MnSe2O5 (001) (C2/c), 7.6 Å thin film
functional: r²SCAN
net magnetization: 0.6 μB/atom